| compound | case | functional | remark | energy of the parent bulk crystal relative to the bulk monoclinic (P21/c) phase [meV per cation] |
|---|---|---|---|---|
| a free-standing (101) film of 8 cation layers cut from polar orthorhombic (Pca21) ZrO2 | polar axis c, bare | LDA on r2SCAN+rVV10 geometries | not checked against measurements | 40.1 |
| unsupported (110) nanosheet comprising 6 cationic layers of t-HfO₂ (P42/nmc) | 1 O removed from each face of the 26 Å² slab cell with 2 Cl added for each one, indexed using cell edges of 3.6, 3.6 and 5.2 Å | PBEsol on r2SCAN+rVV10 geometries | not checked against measurements | 134.8 |
| a free-standing (110) film of 3 cation layers cut from polar orthorhombic (Pca21) Hf0.5Zr0.5O2 | polar axis c, Hf and Zr in alternate planes, bare | one-shot HSE06 on r2SCAN+rVV10 orbitals and geometries | not checked against measurements | 66.7 |